DFT results

compound & system & theory & remark & log10 k_r (s⁻¹, ZPE-corrected, T = 125 °C) & log10 k_r (s⁻¹, ZPE-corrected, T = 400 °C) \\
\hline
ordinary oxygen site in the vicinity of the interface of amorphous HfO₂ on amorphous In₂O₃ & 1.6 Å into the amorphous In2O3 from interface 2, total charge +1, reaction: O-H → H on another O, sought towards the channel's middle & HSE06 + transition-state theory with a kT/h prefactor & one path at one site in one model; not checked against measurements & 7.2 & 9.8 \\
missing O atom near the interface of amorphous Al₂O₃ with amorphous In₃GaZn₂O₈ & 6.6 Å into the amorphous In3GaZn2O8 from interface 2, total charge 0, reaction: the O vacancy + H2 → 2 H on its cations & RPBE + transition-state theory with a kT/h prefactor & one path at one site in one model; the H2 is bound to the site; an end point may not be fully relaxed; more than one step, with one saddle converged; not checked against measurements & 4.0 & 7.8 \\
Si dangling bond (backed by two Si and one O) near the interface of SiO2 on Si(001) (model 3) & 0.7 Å into the Si from interface 2, total charge +1, reaction: Si-H → bare Si + H in a nearby bond & HSE06 + transition-state theory with a kT/h prefactor & one path at one site in one model; this method missed its lab check & 4.2 & 8.0 \\
ordinary oxygen site in the vicinity of the interface of amorphous HfO₂ on amorphous InGa₃Zn₂O₈ & 6.3 Å into the amorphous InGa3Zn2O8 from interface 2, total charge +1, reaction: O-H → H on another O, sought towards the channel's middle & r²SCAN + transition-state theory with a kT/h prefactor & one path at one site in one model; the products have a lower arrangement; not checked against measurements & 4.0 & 7.9 \\